DFT (LDA) run on cubic MgZnAl4O8 (space group F-43m) (remark: doubtful) finished: directionally averaged hole effective mass (harmonic mean) = 1.168 m_0
DFT-PBEsol run on FeB-type YPt(010) surface, slab thickness = 9.0 Å finished: specific surface energy = 1.5 J/m²
DFT-r2SCAN run on orthorhombic AgCuNiSn(100) surface (space group Pmn21), slab thickness = 4.5 Å finished: work function = 4.3 eV
DFT-r2SCAN run on In4AlAs5 (space group Cm), neutral In vacancy (site 1 of 4), 30-atom cell, from the pure elements (remark: doubtful) finished: ΔEf = 3.8 eV
GLLB-SC run on Mg2CdSe2S (space group Cmc21) finished: electron effective mass = 0.25 m_0
WC run on tetragonal PbTiO3 finished: computed max. energy gap near EF = 1.645 eV, computed E_gap (HOMO-LUMO) = 1.645 eV
DFT-r2SCAN run on hexagonal ordered W0.75Mo0.25S2 (space group P-6m2), substitutional chlorine on the sulfur site (site 2 of 4), sublattice concentration 1/24 (remark: doubtful: it includes the strain energy of another functional's geometry) finished: ΔE_sub = 1.6 eV
DFT-r2SCAN run on hexagonal Mg2Sn3O8 (space group P63mc), neutral vacant magnesium site (4-fold site), cell size N_atoms = 26 finished: total magnetization of the cell = 2 Bohr magnetons, max. atomic spin moment ms = 0.557 Bohr magnetons